Calculated properties

When the reaction SiHCl3(g) → SiHCl2* + Cl* (dissociative adsorption) at the two atoms of one dimer (bare Ge and bare Ge) on otherwise Cl-covered Ge(001)-2×1 (2.56 nm² cell) is calculated with HSE06-D3(BJ)//r2SCAN+rVV10 with a ωB97M-V cluster correction (remark: r2SCAN+rVV10 missed its lab check on barriers), the activation barrier (from the adsorbed state) is 0.87 eV, the transition-state energy (relative to the separated reactants) is 0.05 eV, the reverse barrier is 1.46 eV and the overall barrier (largest rise from any state to a later one) is 0.87 eV.

We ran r2SCAN on HSE06 geometries on an interstitial nitrogen atom in ZrHfO₄ (space group Pc) (polar orthorhombic phase, Hf and Zr in alternate (001) planes, charge +2, spin 1/2, about C1 symmetry, nucleus: O with 2 Zr at 2.06 to 2.18 Å and 1 Hf at 2.09 Å, 2.49 Å from the atom with the most spin) (remark: in a test radical the isotropic part was over 25% off the all-electron value) and found that its isotropic ¹⁷O hyperfine coupling a is -6.87 MHz and its axial ¹⁷O hyperfine coupling b (A∥ = a + 2b) is -3.74 MHz.

When the Nb adatom on Si-terminated C40 NbSi2(10-10) (top atoms shifted to the lowest form found in the cut's own cell) is calculated with r2SCAN (remark: not checked against measurements; its lowest form is Nb on Si's site plus Si adatom; a lower path may exist; uses lower magnetic states in which it wasn't relaxed), the Vineyard attempt frequency (across [010]) is 40 THz and the magnitude of the saddle's imaginary frequency (across [010]) is 3.5 THz.

We ran ωB97M-V//ωB97X-D3(BJ) on the gas-phase dissociative electron attachment e⁻ + MoH6 → MoH5⁻ + H (remark: not checked against measurements) and found that its thermochemical threshold energy at 0 K is 0.94 eV.

We ran scalar-relativistic r2SCAN on an isolated pair of neutral Fe and Ga atoms (lowest electronic state found, spin-unrestricted) and found that its expectation value of S² (1.2 Å apart) is 3.83, its expectation value of S² (1.3 Å apart) is 3.83, its expectation value of S² (1.4 Å apart) is 3.84, its expectation value of S² (1.5 Å apart) is 3.86, its expectation value of S² (1.6 Å apart) is 3.90 and its expectation value of S² (1.8 Å apart) is 4.07.

When the •Ge≡Ge3 defect near the GeO₂/Ge(001) interface (0.9 Å into the Ge from interface 1, total charge -1, reaction: Ge-H + H in a bond of the channel → bare Ge + H2) is calculated with r2SCAN (remark: one path at one site in one model; the bonds that change differ from those named; only H's modes are counted; not checked against measurements), the zero-point correction to the forward barrier (with hydrogen) is -0.096 eV, the zero-point correction to the forward barrier (with deuterium) is -0.068 eV, the zero-point correction to the reverse barrier (with hydrogen) is -0.055 eV, the zero-point correction to the reverse barrier (with deuterium) is -0.039 eV, the zero-point correction to the reaction energy (with hydrogen) is -0.041 eV and the zero-point correction to the reaction energy (with deuterium) is -0.029 eV.

When the reaction CHC* → CH* + C* on Al/Sc-terminated Al3Sc(111) precovered with 13.8 N per nm² (lateral cell area: 1.16 nm²) is calculated with optB88-vdW//rev-vdW-DF2 (remark: the same calculation in rev-vdW-DF2 missed its lab check on clean surfaces' barriers; the surface itself rearranges; the layer rearranges into a higher form than its reference, and a lower one may exist; an adsorbed state may be short-lived; an adsorbed atom has sunk below the surface; the layer has a lower arrangement that the search missed; the barrier may be too high, as the path starts above the reactants' lowest state; counts from the reactant's rearranged layer; the top may be too high, as its layer is in a higher form than the reactant's; the layer is metastable), the reverse activation barrier from the separately adsorbed products is 2.66 eV.

We ran r2SCAN+rVV10 on a rearranged form of hydroxylated hexagonal La2O3(0001), with OH, after adsorbing 5.0 HCl per nm² (1.20 nm² cell) (remark: a rebuilt layer, which a real surface needn't reach) and found that its highest occupied level of the slab's upper half (relative to vacuum) is -7.80 eV and its lowest unoccupied level of the slab's upper half (relative to vacuum) is -3.44 eV.